crystal; space group; case; method; average DOS within approximately ±0.2 eV of the Fermi level [states/eV per atom]
AgCuAl2; P4mm; (110) surface, 7.9 Å film; PBEsol; 0.385